According to r²SCAN, Co-decorated Σ11 (332)[1-10] STGB of FCC Cu (0.83 at/nm² of solute) (remark: this method missed its lab check; the solute's site lies off the boundary plane) has an impurity segregation energy at its preferred segregation site, relative to its preferred site in bulk copper (negative if bound) of 0.00 eV.